At the r2SCAN meta-GGA level, CsCd4P3 (space group P4/mmm) shows a calculated minimum direct energy gap of 0.79 eV. At the HSE06 hybrid DFT level, CuIn2Se3I (space group P1) shows a calculated minimum direct energy gap of 1.55 eV.